Computed values

With r2SCAN+rVV10, we obtain for HNMe2 adsorbed on W(110), with half a layer of O in threefold hollows (2×1) (not dissociated, surface concentration 0.88E14 cm-2) a deformation energy of the surface of 0.32 eV, a deformation energy of the adsorbate of 0.05 eV, an interaction energy between the deformed adsorbate and the deformed surface of -1.76 eV and an E_c^nl contribution to E_ads of -0.40 eV.
With r2SCAN+rVV10, we obtain for BuPO3H2 adsorbed on hydroxylated α-Al2O3(0001), with 15.3 bridging OH per nm² (not dissociated, surface concentration 0.73E14 cm-2) a deformation energy of the surface of 0.61 eV, a deformation energy of the adsorbate of 0.45 eV, an interaction energy between the deformed adsorbate and the deformed surface of -2.64 eV and an E_c^nl contribution to E_ads of -0.34 eV.
With r2SCAN+rVV10, we obtain for atomic N adsorbed on Si0.5Ge0.5(100), with OH on each dimer's Si and H on its Ge, on alternate sides of the row (coverage of 0.82 × 10¹⁴ cm⁻²) (remark: the gap nearly closes, so it's sensitive to the cell and method; one random arrangement of the alloy; a bond of the surface opens) a deformation energy of the surface of 1.25 eV, an interaction energy between the deformed adsorbate and the deformed surface of -5.85 eV, an E_c^nl contribution to E_ads of -0.07 eV, a ΔZPE of adsorption of 0.10 eV and a harmonic wavenumber of the highest-frequency adsorbate mode of 1087 cm-1.
With r2SCAN+rVV10, we obtain for WF6 adsorbed on bare rutile SnO2(110) (coverage 0.78 per nm², intact) (remark: partly dissociated, with a bond stretched by over 18%) a deformation energy of the surface of 0.87 eV, a deformation energy of the adsorbate of 3.61 eV, an interaction energy between the deformed adsorbate and the deformed surface of -6.15 eV and an E_c^nl contribution to E_ads of -0.43 eV.
Calculations on SiH3(NMe2) adsorbed on α-cristobalite SiO2(101) with 4.9 F per nm² (not dissociated, surface concentration 0.61E14 cm-2) with r2SCAN+rVV10 yield a deformation energy of the surface of 0.01 eV, a deformation energy of the adsorbate of 0.02 eV, an interaction energy between the deformed adsorbate and the deformed surface of -0.43 eV and an E_c^nl contribution to E_ads of -0.26 eV.
Calculations on HCl adsorbed on Si(100)-(2×1), with one H on each dimer atom (coverage 0.85 per nm², intact) with r2SCAN+rVV10 yield a deformation energy of the surface of 0.01 eV, a deformation energy of the adsorbate of 0.00 eV, an interaction energy between the deformed adsorbate and the deformed surface of -0.18 eV, an E_c^nl contribution to E_ads of -0.11 eV, a ΔZPE of adsorption of 0.03 eV and a harmonic wavenumber of the highest-frequency adsorbate mode of 2787 cm-1.
Calculations on (dimethylamino)trimethylsilane adsorbed on clean Rh(111) (not dissociated, surface concentration 1.01E14 cm-2) with r2SCAN+rVV10 yield a deformation energy of the surface of 0.17 eV, a deformation energy of the adsorbate of 0.33 eV, an interaction energy between the deformed adsorbate and the deformed surface of -2.03 eV and an E_c^nl contribution to E_ads of -0.77 eV.
Calculations on Mo(CO)6 adsorbate on non-crystalline InGaZnO4 with an areal density of 6.9 OH groups per nm² (not dissociated, surface concentration 0.86E14 cm-2) with r2SCAN+rVV10 (remark: one small patch, and a learned potential made the glass; the surface is metastable, as it has a lower form) yield a deformation energy of the surface of 0.15 eV, a deformation energy of the adsorbate of 0.02 eV, an interaction energy between the deformed adsorbate and the deformed surface of -0.88 eV and an E_c^nl contribution to E_ads of -0.44 eV.
Calculations on AlMe2Cl adsorbed on bare β-Si3N4(0001) (not dissociated, surface concentration 0.67E14 cm-2) with r2SCAN+rVV10 (remark: the surface is metastable, as it has a lower form; at best metastable, as a reacted form is lower in r2SCAN+rVV10) yield a deformation energy of the surface of 1.08 eV, a deformation energy of the adsorbate of 4.04 eV, an interaction energy between the deformed adsorbate and the deformed surface of -9.30 eV and an E_c^nl contribution to E_ads of -0.42 eV.
With r2SCAN+rVV10, we obtain for Br2 adsorbate on a hydroxylated monoclinic HfO2(-111) surface with terminal and bridging OH coverages of 2.3 and 2.3 per nm², respectively (not dissociated, surface concentration 0.76E14 cm-2) a deformation energy of the surface of 0.18 eV, a deformation energy of the adsorbate of 0.07 eV, an interaction energy between the deformed adsorbate and the deformed surface of -1.18 eV, an E_c^nl contribution to E_ads of -0.26 eV, a ΔZPE of adsorption of 0.02 eV and a harmonic wavenumber of the highest-frequency adsorbate mode of 258 cm-1.
With r2SCAN+rVV10, we obtain for BuPO3H2 adsorbed on bare α-MoO3(010) (not dissociated, surface concentration 0.77E14 cm-2) a deformation energy of the surface of 1.21 eV, a deformation energy of the adsorbate of 0.30 eV, an interaction energy between the deformed adsorbate and the deformed surface of -2.54 eV and an E_c^nl contribution to E_ads of -0.52 eV.
Calculations on WOCl4 adsorbed on the bare (0001) facet of Co (not dissociated, surface concentration 1.19E14 cm-2) with r2SCAN+rVV10 (remark: partly dissociated, with a bond stretched by over 18%; at best metastable, as a reacted form is lower in r2SCAN+rVV10) yield a deformation energy of the surface of 0.24 eV, a deformation energy of the adsorbate of 3.05 eV, an interaction energy between the deformed adsorbate and the deformed surface of -6.61 eV, an E_c^nl contribution to E_ads of -0.81 eV, a ΔZPE of adsorption of 0.00 eV and a harmonic wavenumber of the highest-frequency adsorbate mode of 880 cm-1.
Calculations on tetramethylethylenediamine adsorbed on bare Cu(111) (not dissociated, surface concentration 0.67E14 cm-2) with r2SCAN+rVV10 yield a deformation energy of the surface of 0.23 eV, a deformation energy of the adsorbate of 0.27 eV, an interaction energy between the deformed adsorbate and the deformed surface of -2.10 eV and an E_c^nl contribution to E_ads of -0.77 eV.
With r2SCAN+rVV10, we obtain for SiH2I2 on a fluorinated β-Ga2O3(010) slab with 2.9 terminal and 8.7 bridging F per square nanometre (not dissociated, surface concentration 0.73E14 cm-2) (remark: the surface is metastable, as it has a lower form; at best metastable, as a reacted form is lower in r2SCAN+rVV10) a deformation energy of the surface of 0.41 eV, a deformation energy of the adsorbate of 0.10 eV, an interaction energy between the deformed adsorbate and the deformed surface of -1.63 eV, an E_c^nl contribution to E_ads of -0.46 eV, a ΔZPE of adsorption of 0.03 eV and a harmonic wavenumber of the highest-frequency adsorbate mode of 2304 cm-1.
With r2SCAN+rVV10, we obtain for (benzene)(1,3-cyclohexadiene)ruthenium adsorbed on bare θ-TaN(0001), ending in Ta (not dissociated, surface concentration 1.12E14 cm-2) (remark: the program warned about an electronic state; partly dissociated, with a bond stretched by over 18%; the surface is metastable, as it has a lower form) a deformation energy of the surface of 0.58 eV, a deformation energy of the adsorbate of 7.00 eV, an interaction energy between the deformed adsorbate and the deformed surface of -13.18 eV and an E_c^nl contribution to E_ads of -1.29 eV.
With r2SCAN+rVV10, we obtain for SiMe3(NMe2) adsorbed on bare monoclinic ZrO2(-111) (not dissociated, surface concentration 0.75E14 cm-2) a deformation energy of the surface of 0.18 eV, a deformation energy of the adsorbate of 0.26 eV, an interaction energy between the deformed adsorbate and the deformed surface of -1.78 eV and an E_c^nl contribution to E_ads of -0.56 eV.
With r2SCAN+rVV10, we obtain for H2O adsorbed on hydroxylated anatase TiO2(001), with 4.7 terminal OH per nm² (coverage 0.78 per nm², intact) (remark: the real surface's reconstruction is left out) a deformation energy of the surface of 0.15 eV, a deformation energy of the adsorbate of 0.02 eV, an interaction energy between the deformed adsorbate and the deformed surface of -0.88 eV, an E_c^nl contribution to E_ads of -0.08 eV, a ΔZPE of adsorption of 0.10 eV and a harmonic wavenumber of the highest-frequency adsorbate mode of 3852 cm-1.
Calculations on H2S adsorbed on AlN(10-10), with one NH2 on each top Al and one H on each top N (coverage 1.08 per nm², intact) with r2SCAN+rVV10 (remark: at best metastable, as a reacted form is lower in r2SCAN+rVV10) yield a deformation energy of the surface of 0.03 eV, a deformation energy of the adsorbate of 0.01 eV, an interaction energy between the deformed adsorbate and the deformed surface of -0.40 eV, an E_c^nl contribution to E_ads of -0.13 eV, a ΔZPE of adsorption of 0.05 eV and a harmonic wavenumber of the highest-frequency adsorbate mode of 2675 cm-1.
With r2SCAN+rVV10, we obtain for hexafluoroacetylacetone (enol) adsorbed on Ge(100)-(2×1), with one H on each dimer atom (not dissociated, surface concentration 0.78E14 cm-2) a deformation energy of the surface of 0.04 eV, a deformation energy of the adsorbate of 0.01 eV, an interaction energy between the deformed adsorbate and the deformed surface of -0.46 eV and an E_c^nl contribution to E_ads of -0.39 eV.
Calculations on Hf(OtBu)4 adsorbed on Ru(0001), with a quarter layer of O in hcp hollows (2×2) (not dissociated, surface concentration 0.57E14 cm-2) with r2SCAN+rVV10 (remark: a bond of the surface opens) yield a deformation energy of the surface of 0.93 eV, a deformation energy of the adsorbate of 2.70 eV, an interaction energy between the deformed adsorbate and the deformed surface of -5.56 eV and an E_c^nl contribution to E_ads of -1.90 eV.
Calculations on CO on amorphous Si2N2O with NH2, OH and NH surface densities of 1.7, 3.4 and 3.4 nm⁻² (not dissociated, surface concentration 0.85E14 cm-2) with r2SCAN+rVV10 (remark: one small patch, and a learned potential made the glass; the surface is metastable, as it has a lower form; at best metastable, as a reacted form is lower in r2SCAN+rVV10) yield a deformation energy of the surface of 0.00 eV, a deformation energy of the adsorbate of 0.00 eV, an interaction energy between the deformed adsorbate and the deformed surface of -0.24 eV, an E_c^nl contribution to E_ads of -0.12 eV, a ΔZPE of adsorption of 0.03 eV and a harmonic wavenumber of the highest-frequency adsorbate mode of 2192 cm-1.
Calculations on Hf(NEtMe)4 adsorbed on a free monolayer of h-BN (not dissociated, surface concentration 0.74E14 cm-2) with r2SCAN+rVV10 yield a deformation energy of the surface of 0.01 eV, a deformation energy of the adsorbate of 0.06 eV, an interaction energy between the deformed adsorbate and the deformed surface of -0.79 eV and an E_c^nl contribution to E_ads of -0.58 eV.
With r2SCAN+rVV10, we obtain for MoO2Cl2 on freestanding 1L-MoS2 (not dissociated, surface concentration 0.72E14 cm-2) a deformation energy of the surface of 0.00 eV, a deformation energy of the adsorbate of 0.00 eV, an interaction energy between the deformed adsorbate and the deformed surface of -0.41 eV, an E_c^nl contribution to E_ads of -0.30 eV, a ΔZPE of adsorption of 0.01 eV and a harmonic wavenumber of the highest-frequency adsorbate mode of 1031 cm-1.